Compound  Method  Remark  Result
Hf3Te2 (001) [I4/mmm]/La2Zr2O7 (110) [Fd-3m] Schottky contact  r²SCAN+rVV10 with HSE06 band edges  this method failed a lab check: a barrier's change between two metals on one substrate  Schottky barrier height for electrons 3.07 eV; Schottky barrier height for holes 2.48 eV
Ta (110)–LaInO3 (100) interface  r²SCAN+rVV10 with HSE06 band edges  -  Schottky barrier height for electrons 0.52 eV